DFT results

elementary step *Ti(NH2)Br2 → *Ti(HBr)(NH)Br on the N/Ti-terminated (100) surface of TiN
functional: RPBE//rev-vdW-DF2
remark: probably too high; only an estimate, as no saddle converged
E_a from the adsorbed reactant: 2.62 eV